Calculated properties

HSE06 hybrid DFT predicts that natroxalate (Na2C2O4) has a magnetic moment of 0.00 μ_B/atom.
DFT (PBE) gives Mg2MnCrTe4 (space group I-42m) a magnetic moment of 0.00 μ_B/atom.
r2SCAN meta-GGA predicts that ZrNiCu2Be2 (space group Cmmm) has a magnetic moment of 0.07 μ_B/atom.
HSE06 hybrid DFT gives SrP2O6 (space group Fdd2) a magnetic moment of 0.00 μ_B/atom.